DFT results

γ-Si3N4 / PBE+D3 / ΔE (vs. P63/m phase): 81.73 meV per atom